Q: What does r²SCAN give for trigonal MnCoGe (P3m1)?
A: The shortest Co–Ge distance is 2.35 angstrom and the shortest Mn–Co distance is 2.62 angstrom.

Task: estimate the r²SCAN result for monoclinic Ta4Nb2Sn3C3 (C2/c).
Answer: shortest Ta–C distance 2.18 angstrom, shortest Nb–C distance 2.22 angstrom and shortest Nb–Sn distance 2.95 angstrom

Q: What does r2SCAN+rVV10 give for monoclinic Ra2AgCl6 (P21/c)?
A: The shortest Ag–Cl distance is 2.46 angstrom and the shortest Ra–Cl distance is 3.18 angstrom.

Q: What does r2SCAN+U give for Rb2CaVF6 (Fm-3m)?
A: The shortest V–F distance is 2.09 angstrom, the shortest Ca–F distance is 2.22 angstrom and the shortest Rb–F distance is 3.05 angstrom.

Task: estimate the r2SCAN+rVV10 result for monoclinic MgInF3 (C2/m).
Answer: shortest Mg–F distance 1.90 angstrom and shortest In–F distance 2.18 angstrom

Task: estimate the r²SCAN result for monoclinic SrY(BO3)2 (C2/c).
Answer: shortest B–O distance 1.36 angstrom, shortest Y–O distance 2.25 angstrom and shortest Sr–O distance 2.53 angstrom

Task: estimate the r²SCAN result for tetragonal BaMg2PdAl (P4/mmm).
Answer: shortest Pd–Al distance 2.45 angstrom, shortest Mg–Pd distance 2.56 angstrom and shortest Ba–Mg distance 3.54 angstrom

Q: What does r²SCAN give for tetragonal Pd12CuIn3 (P4/mmm)?
A: The shortest Pd–Cu distance is 2.69 angstrom, the nearest-neighbour Pd–Pd distance is 2.69 angstrom and the shortest Pd–In distance is 2.81 angstrom.

Task: estimate the r²SCAN result for triclinic Tm4B3C4 (P-1).
Answer: shortest B–C distance 1.46 angstrom and shortest Tm–C distance 2.23 angstrom

Task: estimate the r²SCAN result for monoclinic CrRuRh4 (C2/m).
Answer: nearest-neighbour Rh–Rh distance 2.64 angstrom, shortest Cr–Rh distance 2.66 angstrom and shortest Ru–Rh distance 2.66 angstrom

Q: What does r2SCAN+rVV10 give for monoclinic PrSmCl3 (C2/m)?
A: The shortest Sm–Cl distance is 2.80 angstrom and the shortest Pr–Cl distance is 2.81 angstrom.

Task: estimate the r2SCAN+U result for triclinic Li2AgNpCl8 (P-1).
Answer: shortest Li–Cl distance 2.36 angstrom, shortest Ag–Cl distance 2.44 angstrom and shortest Np–Cl distance 2.58 angstrom

Q: What does r2SCAN+rVV10 give for tetragonal Cs2KSn2Cl7 (I4/mmm)?
A: The shortest Sn–Cl distance is 2.75 angstrom, the shortest Cs–Cl distance is 3.38 angstrom and the shortest K–Cl distance is 3.73 angstrom.

Task: estimate the r2SCAN+rVV10 result for RbInGa2Cl8 (P-3).
Answer: shortest Ga–Cl distance 2.18 angstrom, shortest In–Cl distance 3.15 angstrom and shortest Rb–Cl distance 3.65 angstrom

Q: What does r²SCAN give for La3RhSn (Amm2)?
A: The nearest-neighbour Rh–Rh distance is 2.63 angstrom, the shortest La–Rh distance is 2.66 angstrom and the shortest La–Sn distance is 3.28 angstrom.

Q: What does r2SCAN+U+rVV10 give for monoclinic TlSrFeCl5 (C2/c)?
A: The shortest Fe–Cl distance is 2.33 angstrom, the shortest Sr–Cl distance is 2.77 angstrom and the shortest Tl–Cl distance is 3.00 angstrom.